First-principles data

Within optB88-vdW, Cd substituting for Au (next to 3 In and 6 Lu) in LuAuIn in P31m (1 in 9) is found to have a density of states within about 0.4 eV of the Fermi level of 0.328 states/eV per atom. Within r2SCAN+SOC, the Au_Cu defect (site 5 of 5) in Al3Cu8Ni in C2 (1-in-32 replacement) is found to have a density of states within about 0.4 eV of the Fermi level of 0.340 states/eV per atom.